Ta2AlO6 in P42/mnm was studied in MACE-MPA-0 (machine-learned potential), where its arithmetic mean of the Voigt and Reuss shear moduli equals 109.9 GPa, its Young's modulus (Voigt–Reuss–Hill average) equals 285.3 GPa, its elastic stiffness c11 equals 316.7 GPa, its elastic stiffness c12 equals 204.4 GPa, its elastic stiffness c13 equals 168.7 GPa and its elastic stiffness c33 equals 407.7 GPa.
Within PET-OMAD-S (machine-learned potential), In4Al2P2Sb3As in Pm is found to have an arithmetic mean of the Voigt and Reuss shear moduli of 23.86 GPa, a Young's modulus (Voigt–Reuss–Hill average) of 62.17 GPa, a highest Gamma-point phonon wavenumber of the calculated cell of 395.3 cm^-1, a mixing energy relative to In2AlPAs2 and In2AlPSb2 in the Pm structure of 2.520 meV/atom, a ν (Hill average) of 0.303 and a Vickers hardness (empirical model) of 3.603 GPa.
Within PBEsol, PdRuF6 in R-3 is found to have an arithmetic mean of the Voigt and Reuss shear moduli of 22.32 GPa, a Young's modulus (Voigt–Reuss–Hill average) of 55.61 GPa, an elastic stiffness c11 of 57.55 GPa, an elastic stiffness c12 of 11.73 GPa, an elastic stiffness c13 of 32.43 GPa and an elastic stiffness c33 of 77.04 GPa.
Mg2LaPt in Cmcm was studied in PET-OMAD-S (machine-learned potential), where its arithmetic mean of the Voigt and Reuss shear moduli equals 27.50 GPa, its Young's modulus (Voigt–Reuss–Hill average) equals 71.69 GPa, its ν (Hill average) equals 0.304, its longitudinal wave speed cL in a polycrystal equals 3.757 km s⁻¹, its aggregate shear-wave velocity VS equals 1.995 km s⁻¹ and its Debye temperature from elastic constants equals 233.4 K.
Within PET-OMat-S (machine-learned potential), LaPd4Al2 in I4/mmm is found to have an arithmetic mean of the Voigt and Reuss shear moduli of 32.61 GPa, a Young's modulus (Voigt–Reuss–Hill average) of 89.62 GPa, an elastic stiffness c11 of 187.3 GPa, an elastic stiffness c12 of 111.0 GPa, an elastic stiffness c13 of 67.93 GPa and an elastic stiffness c33 of 200.9 GPa.
YTeBr in Pmmn was studied in LDA, where its arithmetic mean of the Voigt and Reuss shear moduli equals 10.36 GPa, its Young's modulus (Voigt–Reuss–Hill average) equals 27.83 GPa and its ν (Hill average) equals 0.343.
WRu5Al4 in P4/mmm was studied in MACE-MPA-0 (machine-learned potential), where its arithmetic mean of the Voigt and Reuss shear moduli equals 117.9 GPa, its Young's modulus (Voigt–Reuss–Hill average) equals 300.0 GPa, its elastic stiffness c11 equals 361.2 GPa, its elastic stiffness c12 equals 111.9 GPa, its elastic stiffness c13 equals 170.0 GPa and its elastic stiffness c33 equals 353.6 GPa.
Within PBEsol, LaLuO3 (lanthanum lutetium oxide) in R-3 is found to have an arithmetic mean of the Voigt and Reuss shear moduli of 48.60 GPa, a Young's modulus (Voigt–Reuss–Hill average) of 129.7 GPa, an elastic stiffness c11 of 231.2 GPa, an elastic stiffness c12 of 125.9 GPa, an elastic stiffness c13 of 89.23 GPa and an elastic stiffness c33 of 150.2 GPa.
Within SevenNet-0 (machine-learned potential), FeNi4Zn3 in P4/mmm is found to have an arithmetic mean of the Voigt and Reuss shear moduli of 36.21 GPa, a Young's modulus (Voigt–Reuss–Hill average) of 99.82 GPa, an elastic stiffness c11 of 174.8 GPa, an elastic stiffness c12 of 90.78 GPa, an elastic stiffness c13 of 141.0 GPa and an elastic stiffness c33 of 186.6 GPa.
Within rVV10, SnPt3S4Se4 in P-3m1 is found to have an arithmetic mean of the Voigt and Reuss shear moduli of 27.65 GPa, a Young's modulus (Voigt–Reuss–Hill average) of 69.78 GPa, an elastic stiffness c11 of 155.8 GPa and an elastic stiffness c12 of 47.52 GPa.
Within PET-OMat-S (machine-learned potential), Ta7VCr2Mn2 in I4mm is found to have an arithmetic mean of the Voigt and Reuss shear moduli of 73.23 GPa, a Young's modulus (Voigt–Reuss–Hill average) of 196.4 GPa, a highest Gamma-point phonon wavenumber of the calculated cell of 269.4 cm^-1, a mixing energy relative to V4CrMn and Ta4CrMn in the P4/mmm structure of 24.18 meV/atom, a ν (Hill average) of 0.341 and a longitudinal wave speed cL in a polycrystal of 4.712 km s⁻¹.
Within PET-MAD-S 1.6 (machine-learned potential), Mg4Au3As in R-3m is found to have an arithmetic mean of the Voigt and Reuss shear moduli of 21.74 GPa, a Young's modulus (Voigt–Reuss–Hill average) of 59.20 GPa, an elastic stiffness c11 of 118.0 GPa, an elastic stiffness c12 of 66.69 GPa, an elastic stiffness c13 of 54.54 GPa and an elastic stiffness c33 of 76.44 GPa.
Within PBEsol, K5AuP2 in R-3m is found to have an arithmetic mean of the Voigt and Reuss shear moduli of 9.08 GPa, a Young's modulus (Voigt–Reuss–Hill average) of 23.94 GPa, an elastic stiffness c11 of 38.39 GPa, an elastic stiffness c12 of 18.99 GPa and an elastic stiffness c13 of 6.57 GPa.
MgIn2S2Te2 in C2 was studied in PET-OMat-S (machine-learned potential), where its arithmetic mean of the Voigt and Reuss shear moduli equals 14.38 GPa, its Young's modulus (Voigt–Reuss–Hill average) equals 34.78 GPa, its highest Gamma-point phonon wavenumber of the calculated cell equals 303.6 cm^-1, its ν (Hill average) equals 0.209, its longitudinal wave speed cL in a polycrystal equals 3.013 km s⁻¹ and its aggregate shear-wave velocity VS equals 1.827 km s⁻¹.
Within SevenNet-l3i5 (machine-learned potential), SrFe2O6 in P-31m (remark: not the ground state) is found to have an arithmetic mean of the Voigt and Reuss shear moduli of 33.07 GPa, a Young's modulus (Voigt–Reuss–Hill average) of 87.47 GPa, an elastic stiffness c11 of 155.5 GPa, an elastic stiffness c12 of 76.37 GPa, an elastic stiffness c13 of 55.95 GPa and an elastic stiffness c33 of 90.13 GPa.
Within PET-OMAD-S (machine-learned potential), ordered Zr0.75Ti0.25PtPd2 in I4/mmm is found to have an arithmetic mean of the Voigt and Reuss shear moduli of 92.91 GPa, a Young's modulus (Voigt–Reuss–Hill average) of 240.2 GPa, a highest Gamma-point phonon wavenumber of the calculated cell of 199.9 cm^-1, a mixing energy relative to ZrPtPd2 and TiPtPd2 in the P4/mmm structure of 3.629 meV/atom, a ν (Hill average) of 0.293 and a longitudinal wave speed cL in a polycrystal of 4.913 km s⁻¹.
Within PET-OMAD-S (machine-learned potential), ordered Sr1.5Ca1.5V2O7 in Cmmm is found to have an arithmetic mean of the Voigt and Reuss shear moduli of 89.77 GPa, a Young's modulus (Voigt–Reuss–Hill average) of 228.0 GPa, a highest Gamma-point phonon wavenumber of the calculated cell of 780.2 cm^-1, a ν (Hill average) of 0.270, a longitudinal wave speed cL in a polycrystal of 7.685 km s⁻¹ and an aggregate shear-wave velocity VS of 4.313 km s⁻¹.
Y3Sb2Te in P-3m1 was studied in PET-OMat-S (machine-learned potential), where its arithmetic mean of the Voigt and Reuss shear moduli equals 31.83 GPa, its Young's modulus (Voigt–Reuss–Hill average) equals 81.15 GPa, its elastic stiffness c11 equals 101.5 GPa, its elastic stiffness c12 equals 32.77 GPa, its elastic stiffness c13 equals 46.66 GPa and its elastic stiffness c33 equals 84.76 GPa.
Within PET-OMAD-S (machine-learned potential), Ta2WAu in Ama2 is found to have an arithmetic mean of the Voigt and Reuss shear moduli of 58.59 GPa, a Young's modulus (Voigt–Reuss–Hill average) of 161.4 GPa, a highest Gamma-point phonon wavenumber of the calculated cell of 238.8 cm^-1, a mixing energy relative to W3Au and Ta3Au in the Pm-3n structure of -5.910 meV/atom, a ν (Hill average) of 0.377 and a longitudinal wave speed cL in a polycrystal of 4.025 km s⁻¹.
Within PET-OMat-S (machine-learned potential), Cu3AuAg2Zn8 in Pm is found to have an arithmetic mean of the Voigt and Reuss shear moduli of 24.88 GPa, a Young's modulus (Voigt–Reuss–Hill average) of 67.43 GPa, a highest Gamma-point phonon wavenumber of the calculated cell of 216.2 cm^-1, a ν (Hill average) of 0.355, a longitudinal wave speed cL in a polycrystal of 3.586 km s⁻¹ and an aggregate shear-wave velocity VS of 1.698 km s⁻¹.
Within rigid-ion Morse (force field), Mg2Ge3O8 in P63mc is found to have an arithmetic mean of the Voigt and Reuss shear moduli of 67.46 GPa, a Young's modulus (Voigt–Reuss–Hill average) of 178.4 GPa, an elastic stiffness c11 of 359.0 GPa, an elastic stiffness c12 of 136.0 GPa, an elastic stiffness c13 of 96.33 GPa and an elastic stiffness c33 of 205.4 GPa.
Within PET-OMAD-S+D3(BJ) (machine-learned potential), BeCd4Se5 in I-4 is found to have an arithmetic mean of the Voigt and Reuss shear moduli of 18.68 GPa, a Young's modulus (Voigt–Reuss–Hill average) of 50.75 GPa, an elastic stiffness c11 of 79.18 GPa, an elastic stiffness c12 of 46.25 GPa, an elastic stiffness c13 of 52.62 GPa and an elastic stiffness c33 of 76.28 GPa.
Sr2PdNi3As4 in P-4m2 was studied in MACE-MPA-0 (machine-learned potential), where its arithmetic mean of the Voigt and Reuss shear moduli equals 37.19 GPa, its Young's modulus (Voigt–Reuss–Hill average) equals 96.76 GPa, its elastic stiffness c11 equals 133.6 GPa, its elastic stiffness c12 equals 45.71 GPa, its elastic stiffness c13 equals 59.10 GPa and its elastic stiffness c33 equals 134.6 GPa.
La2NiGa6 in Fm-3m was studied in SevenNet-0 (machine-learned potential), where its arithmetic mean of the Voigt and Reuss shear moduli equals 23.62 GPa, its Young's modulus (Voigt–Reuss–Hill average) equals 64.71 GPa, its elastic stiffness c11 equals 122.8 GPa, its elastic stiffness c12 equals 63.04 GPa, its elastic stiffness c44 equals 20.17 GPa and its ν (Hill average) equals 0.370.
ordered InSn0.5Si0.5O3 in P31m was studied in MACE-MPA-0 (machine-learned potential), where its arithmetic mean of the Voigt and Reuss shear moduli equals 30.16 GPa, its Young's modulus (Voigt–Reuss–Hill average) equals 78.48 GPa, its highest Gamma-point phonon wavenumber of the calculated cell equals 864.6 cm^-1, its mixing energy relative to InSiO3 and InSnO3 in the P-31m structure equals -29.93 meV/atom, its ν (Hill average) equals 0.301 and its longitudinal wave speed cL in a polycrystal equals 4.706 km s⁻¹.
Within PET-OMat-S (machine-learned potential), Ag2SbTe2Se in Cmc21 is found to have an arithmetic mean of the Voigt and Reuss shear moduli of 4.06 GPa, a Young's modulus (Voigt–Reuss–Hill average) of 11.67 GPa, a ν (Hill average) of 0.438, a longitudinal wave speed cL in a polycrystal of 2.552 km s⁻¹, an aggregate shear-wave velocity VS of 0.848 km s⁻¹ and a Debye temperature from elastic constants of 89.61 K.
FrRuF6 in R-3m was studied in PBEsol, where its arithmetic mean of the Voigt and Reuss shear moduli equals 5.09 GPa, its Young's modulus (Voigt–Reuss–Hill average) equals 13.44 GPa, its elastic stiffness c11 equals 22.80 GPa, its elastic stiffness c12 equals 9.46 GPa, its elastic stiffness c13 equals 5.34 GPa and its elastic stiffness c33 equals 25.83 GPa.
CsPbBr3 (cesium lead bromide) in Cmcm was studied in PET-OMAD-S (machine-learned potential), where its arithmetic mean of the Voigt and Reuss shear moduli equals 6.03 GPa, its Young's modulus (Voigt–Reuss–Hill average) equals 15.99 GPa, its ν (Hill average) equals 0.326, its longitudinal wave speed cL in a polycrystal equals 2.124 km s⁻¹, its aggregate shear-wave velocity VS equals 1.078 km s⁻¹ and its Debye temperature from elastic constants equals 107.8 K. When CsPbBr3 (Pnma) is measured, the Young's modulus is 15.8 GPa.
SrCa3SiGe in Pm was studied in PET-OMat-S+D3(BJ) (machine-learned potential), where its arithmetic mean of the Voigt and Reuss shear moduli equals 22.98 GPa, its Young's modulus (Voigt–Reuss–Hill average) equals 57.14 GPa, its highest Gamma-point phonon wavenumber of the calculated cell equals 259.7 cm^-1, its mixing energy relative to SrCa3Ge2 and SrCa3Si2 in the Pmc21 structure equals 0.285 meV/atom, its ν (Hill average) equals 0.243 and its longitudinal wave speed cL in a polycrystal equals 4.714 km s⁻¹.
Zr5S4 in I4/m was studied in PET-OMat-S (machine-learned potential), where its arithmetic mean of the Voigt and Reuss shear moduli equals 48.44 GPa, its Young's modulus (Voigt–Reuss–Hill average) equals 123.3 GPa, its elastic stiffness c11 equals 135.3 GPa, its elastic stiffness c12 equals 75.50 GPa, its elastic stiffness c13 equals 54.74 GPa and its elastic stiffness c33 equals 176.1 GPa.
ordered Ba3Mo0.5W0.5O6 in R-3 was studied in r2SCAN, where its arithmetic mean of the Voigt and Reuss shear moduli equals 22.41 GPa, its Young's modulus (Voigt–Reuss–Hill average) equals 61.92 GPa, its elastic stiffness c11 equals 127.7 GPa, its elastic stiffness c12 equals 65.56 GPa, its elastic stiffness c13 equals 71.10 GPa and its elastic stiffness c33 equals 115.1 GPa.
FrLuS2 in R-3m was studied in r2SCAN, where its arithmetic mean of the Voigt and Reuss shear moduli equals 29.55 GPa, its Young's modulus (Voigt–Reuss–Hill average) equals 73.32 GPa, its elastic stiffness c11 equals 90.00 GPa, its elastic stiffness c12 equals 23.94 GPa, its elastic stiffness c13 equals 24.23 GPa and its elastic stiffness c33 equals 100.0 GPa.